With r²SCAN ΔSCF on r²SCAN+rVV10 geometries, we obtain for a surface Hf atom (bonded to 6 O, and to C of the adsorbate; 1.6 Å below the adsorbate-free surface's top heavy atom) beside intact adsorbed RuCp2 on hydroxylated monoclinic HfO2(-111), with 2.3 terminal OH and 2.3 bridging OH per nm² (coverage 0.76 per nm²) (remark: its lab check passed, but had no case like this; less sure, as electrons probably drifted into a level that the hole pulls down; less sure for a transition metal in a compound) a core-level Hf 4f7/2 binding-energy shift (relative to the substrate's own line) of 0.21 eV and a final-state (screening) part of the Hf 4f7/2 shift (relative to the substrate's own line) of -0.03 eV.

Calculations on a Hf atom (in C6H17HfN2Se; bonded to 2 N and Se, and to 2 O of the surface) of the adsorbed product of the step O-Hf(NEtMe)3* + H2Se → O-Hf(NEtMe)2(SeH)* + HNEtMe (earlier: Hf(NEtMe)4 binds at O-H and loses NEtMe as HNEtMe) on α-cristobalite SiO2 (101) with silanol number αOH = 4.9 nm⁻² (single silanols) (coverage 0.61 per nm²) with HSE06 ΔSCF on r²SCAN+rVV10 geometries (remark: not checked against measurements; the product may have lower forms; less sure for a transition metal in a compound) yield a core-level Hf 4f7/2 binding-energy shift (relative to Hf bonded to 4 N in gaseous Hf(NEtMe)4) of 0.89 eV.